Computed values

PET-MAD-S 1.6 (machine-learned potential) predicts that rock-salt MgSe in Fm-3m, no. 225 has a Debye temperature from elastic constants of 402.3 K.
GLLB-SC predicts that ordered MoS<sub>1.5</sub>Se<sub>0.5</sub> in P-3m1, no. 164 (under biaxial strain of +1% in the (0001) plane) has a CBM effective mass of 0.76 mₑ.